Calculated properties

At the PET-OMat-S (machine-learned potential) level, ordered Hf0.25Ti0.75Si0.5Ge0.5 (Fmmm, no. 69) shows a mean atomic volume of 16.3 Å³/atom. According to PBE, Br on the Se site in a sheet of GeSe (1 out of 18) has a work function φ of 3.36 eV. According to PBEsol, Sn2GeSeTe2 (P3m1, no. 156) has a length of lattice vector a of 4.270 Å and a c lattice constant of 10.58 Å. According to SevenNet-0 (machine-learned potential), TiSiO4 (P2/c) has a G_Hill of 83.32 GPa, an E_VRH of 220.2 GPa and a Poisson's ratio (Hill) of 0.321. At the PBE level, Si on the Ga site (site 2 of 2) in GaAl2N3 (Cm, no. 8) (1 out of 6) shows a length of lattice vector a of 11.59 Å, a b of 3.158 Å, a c lattice constant of 7.472 Å, a mean distance between the dopant and its 4 nearest neighbours of 1.789 Å and a volume change per atom of 0.046 %. At the PBEsol level, a (110)-oriented zincblende SnC surface (F-43m, no. 216) (H-terminated 8.9 Å slab) shows a centre-to-centre vertical distance between the film's highest and lowest atoms other than hydrogen of 7.104 Å and a minimum interatomic distance excluding H atoms of 2.158 Å. At the revPBE+D3(BJ) level, a nanosheet of ordered GaTe0.5Se0.5 (remark: doubtful) shows an electron affinity χ of 3.44 eV. At the revPBE+D3(BJ) level, a (11-20)-oriented ilmenite-type MgSnO3 surface (8.0 Å slab) shows an electron affinity χ of 5.11 eV. At the PBE level, a (010)-oriented GaAl2As3 surface (Imm2, no. 44) (12.1 Å slab) (remark: doubtful: it includes the strain energy of another functional's geometry) shows a γ_surf of 0.73 J m⁻². At the PBE level, Pb on the Zr site (site 2 of 3) in HfZr5N6 (P-1, no. 2) (1 out of 10) (remark: doubtful: it includes the strain energy of another functional's geometry) shows a substitution energy of 6.62 eV. According to r2SCAN, BiTa2Ge2Sb (P4mm) has a mean density of states in a window of roughly ±0.4 eV centred on EF of 0.267 states/eV per atom. According to PBEsol, Sb substituting for Ta in TiTaNb2N4 (P3m1) (1 in 4) has a mean density of states in a window of roughly ±0.4 eV centred on EF of 0.318 states/eV per atom. At the PBE level, RuIr (P-6m2) shows a length of lattice vector a of 2.732 Å, a c lattice constant of 4.359 Å, a crystal density of 17.28 g/cc, an average nearest-neighbor distance of 2.690 Å and a closest atom–atom distance of 2.690 Å. At the PBE level, a sheet of Ca2CuO2Br2 shows a work function φ of 5.45 eV. At the PBEsol level, a neutral Pb vacancy (site 1 of 2) in ordered PbMo0.5W0.5O4 (I-4, no. 82) (24-site supercell) shows a calculated largest eigenvalue gap in the neighborhood of the Fermi level of 2.372 eV and a calculated E_gap (HOMO-LUMO) of 0.420 eV. According to PBE, the (110) surface of IrRhZnGe (F-43m) (4.3 Å film) has a calculated VBM–CBM gap of 0.00 eV.